Computed values

Q: What does r2SCAN give for a (201)-oriented monoclinic Zn2HfO4 surface [C2/m] (terminated by half a plane of O, with half a plane of Hf, half a plane of O and Zn beneath)?
A: The outward displacement of the outermost O atoms relative to the slab centre is 0.04 Å.

Task: estimate the r²SCAN+U result for monoclinic VSiO3 [C2/c].
Answer: closest Si–O contact distance 1.58 Å and closest V–O contact distance 2.09 Å

Q: What does r²SCAN+rVV10 give for a (110)-oriented orthorhombic TlHgAsS3 surface [Cmce] (Tl-terminated, with S and 2 S beneath)?
A: The mean tensile surface stress (τ_11 + τ_22)/2 is 0.2 N/m.

Task: estimate the r²SCAN with HSE06 band edges result for an Al_Ge center in half-Heusler TiPtGe (growth conditions giving the lowest defect formation energy).
Answer: formation energy at the VBM for charge state 0 0.54 eV and formation energy at the VBM for charge state -1 0.58 eV

Task: estimate the HSE06 result for Ti-vacancy-assisted migration of Ti-site W in rutile titanium dioxide [P4_2/mnm] (2- charge state).
Answer: E_mig along [0 0 1] 2.36 eV and peak energy of the highest guest-atom jump 2.15 eV

Q: What does r²SCAN with HSE06 band edges give for interstitial B in ZrO2 [P42/nmc] (remark: further charges may be stable)?
A: The E_c − ε(+/3+) is 0.70 eV.

Q: What does r²SCAN+rVV10 with HSE06 band edges give for an Ag_In center in tetragonal AgIn2PSe2 [I-4m2] (growth conditions giving the lowest defect formation energy) (remark: further charges may be stable)?
A: The ΔH_f (E_F = E_VBM + E_g/2) is 1.64 eV.

Q: What does r²SCAN with HSE06 band edges give for a H_i center in tetragonal SrTe3O8 [P4_2/m] (growth conditions giving the lowest defect formation energy) (remark: further charges may be stable)?
A: The ΔH_f (E_F = E_VBM + E_g/2) is 0.57 eV.

Task: estimate the r2SCAN result for a (101)-oriented orthorhombic TaCoB2 surface [Pnma] (terminated by 2 Co, with 2 B beneath).
Answer: outward displacement of the outermost Co atoms relative to the slab centre -0.07 Å

Q: What does r2SCAN give for a (001)-oriented orthorhombic La4NiSi3 surface [Pmm2] (La-terminated, with Ni beneath and, on the other side, La-terminated, with Si, Si, La and La beneath)?
A: The mean surface energy γ is 0.60 J/m^2 and the average of the principal surface stresses (mean of both faces, tension positive) is 1.3 N/m.

Q: What does r2SCAN give for a (010)-oriented orthorhombic Sm(SeO3)Cl surface [Pnma] (O-terminated, with SmSeOCl beneath, from the bulk band edges) (remark: 4f levels left out)?
A: The electron affinity (EA) is 2.65 eV.

Q: What does r²SCAN with HSE06 band edges give for Ba vacancy in Ba2ZnF6 [I4/mmm] (remark: further charges may be stable)?
A: The zero-phonon line for electron capture in charge state -1 is 5.41 eV, the lattice relaxation energy for electron capture by the -1 charge state is 3.07 eV, the average phonon energy ⟨ħω⟩ for electron trapping at a defect of charge -1 is 21 meV, the HR factor S, lower limit (e⁻ capture, charge state -1) is 145.9, the classical CC-diagram barrier to nonradiative electron trapping by a defect of charge -1 is 0.45 eV and the emission peak energy for radiative electron capture in charge state -1 is 2.34 eV.